CuSc3Mg2 (P4/mmm), (110) surface plane, 9.2 Å film
functional: GGA-PBEsol
D(E) averaged from about 0.2 eV below to about 0.2 eV above E_F: 1.232 states/eV per atom

Ir3ZrMg2 (Cmmm), (010) surface plane, 13.4 Å film
functional: r²SCAN
D(E) averaged from about 0.2 eV below to about 0.2 eV above E_F: 0.478 states/eV per atom

RuNb2Te4 (C2/m), (110) surface plane, 10.6 Å film
functional: r2SCAN+SOC
D(E) averaged from about 0.2 eV below to about 0.2 eV above E_F: 0.301 states/eV per atom

MoTi2Sb (P4/mmm)
functional: r2SCAN-L
D(E) averaged from about 0.2 eV below to about 0.2 eV above E_F: 0.807 states/eV per atom
mean magnitude of the group velocity on the Fermi surface: 3.075 10⁵ m/s

Sc2Zr3Zn2 (R3m), (11-20) surface, 7.2 Å film
functional: HSE
D(E) averaged from about 0.2 eV below to about 0.2 eV above E_F: 0.904 states/eV per atom

Mn2Ge (P6_3/mmc), (10-10) surface plane, 7.1 Å film
functional: r²SCAN
D(E) averaged from about 0.2 eV below to about 0.2 eV above E_F: 0.658 states/eV per atom
electron spin polarization in an energy window around E_F: -30.13 %
maximum site-projected spin moment: 3.924 μ_B

Al2Cu4Ag (I4/mmm), (100) surface plane, 6.0 Å film
functional: HSE
remark: doubtful: the cells may differ in a second way, such as a distortion that only some of them made, so their differences needn't come from the stated change
D(E) averaged from about 0.2 eV below to about 0.2 eV above E_F: 0.270 states/eV per atom

Sn4AuPd2 (R-3m)
functional: MS-PBEl
D(E) averaged from about 0.2 eV below to about 0.2 eV above E_F: 0.335 states/eV per atom